Computed values

Calculations on Hf2Ag in I4/mmm (on the lattice of Ti2Ag) with AM05 yield an average DOS within approximately ±0.2 eV of the Fermi level of 0.642 states/eV per atom and a ⟨vF⟩ of 4.437 10⁵ m/s.
With r²SCAN, we obtain for Sn7C in P-43m (+1.5% shear strain between [001] and [110]) an average DOS within approximately ±0.2 eV of the Fermi level of 0.283 states/eV per atom, a strain energy of 0.514 meV atom⁻¹ and a stress in shear of 0.384 GPa.
Calculations on LuIr in P63/mmc (+2.4% uniaxial strain along [0001]) with AM05 yield an average DOS within approximately ±0.2 eV of the Fermi level of 0.933 states/eV per atom, a ⟨vF⟩ of 3.495 10⁵ m/s, a strain energy of 3.890 meV atom⁻¹ and a σ (uniaxial, tension positive) of 2.108 GPa.
With GFN1-xTB (tight binding), we obtain for Zr₂Se in P6₃/mmc, No. 194 (remark: doubtful: it relaxed to a cell whose proportions differ from the given one's by over 8%) an average DOS within approximately ±0.2 eV of the Fermi level of 3.872 states/eV per atom.
With GGA-PBEsol, we obtain for NiCuTe in F4̄3m, No. 216 (5 GPa) an average DOS within approximately ±0.2 eV of the Fermi level of 0.473 states/eV per atom and a ⟨vF⟩ of 6.476 10⁵ m/s.
With r²SCAN, we obtain for Al₂RuGa₃ in R3̄m, No. 166 an average DOS within approximately ±0.2 eV of the Fermi level of 0.443 states/eV per atom, a direction-averaged Drude plasma frequency of 5.251 eV, a ħω_p,ab of 5.848 eV, a Drude plasma energy ħω_p along the c axis of 3.783 eV, a ρ0λ averaged over transport directions of 11.39 10⁻¹⁶ Ω m² and a ρ0λ within the basal plane of 9.402 10⁻¹⁶ Ω m².
Calculations on Mg2Pd2Al in Immm (+0.5% uniaxial strain along [001]) with TASK yield an average DOS within approximately ±0.2 eV of the Fermi level of 0.335 states/eV per atom.
Calculations on Mo₂CuC in P6₃/mmc, No. 194 with MS-B86bl yield an average DOS within approximately ±0.2 eV of the Fermi level of 0.504 states/eV per atom.